Interstitial C next to interstitial N in 4H-SiC in P63mc (4H polytype, charge -1, C1 symmetry, local vibrational mode: the 3rd highest of 7) was studied in r2SCAN, where its harmonic ¹⁴N → ¹⁵N isotope shift for the defect N atom equals -8.3 cm⁻¹, its harmonic vibrational frequency shift on substituting ¹³C for the defect's ¹²C equals -2.9 cm⁻¹ and its ¹²C→¹³C isotope shift of the harmonic frequency for one C atom 1.45 Å from the defect's N equals -23.6 cm⁻¹.